Simulation summary

diffusion of the Si self-interstitial along the coincidence interface of B20 CoSi(001) with Ti-terminated TiN(111), coincidence-site match of 6:15 surface cells, θ = 0°, TiN strain 1.5%, -2.4% | r2SCAN meta-GGA (remark: this method missed its lab check; an idealized interface; the host has moments that may be an artifact; not relaxed in its magnetic state; the defect's lowest form includes an antisite, and might come apart; the interface was relaxed in a higher electronic state) | E_seg relative to the same defect in bulk CoSi (negative = bound): -4.61 eV
diffusion of the Co self-interstitial along the coincidence interface of B20 CoSi(001) with two sheets of graphene, lattice-matched at 4:15 surface cells with a 15° twist, mismatch strain of 0.8% and -3% taken up by graphene | RPBE+D4 (remark: the same calculation in r2SCAN missed its lab check; an idealized interface; its dispersion energy is unsure; not relaxed in its magnetic state; the interface was relaxed in a higher electronic state) | E_seg relative to the same defect in bulk CoSi (negative = bound): -4.35 eV
diffusion of the Si self-interstitial along the coincidence interface of B20 CoSi(001) with Ta-terminated WC-type TaN(0001), coincidence-site match of 8:21 surface cells, θ = 0°, TaN strain -0.5%, -1.5% | RPBE (remark: the same calculation in r2SCAN missed its lab check; an idealized interface; not relaxed in its magnetic state; the defect's lowest form includes an antisite, and might come apart; the interface was relaxed in a higher electronic state) | E_seg relative to the same defect in bulk CoSi (negative = bound): -4.13 eV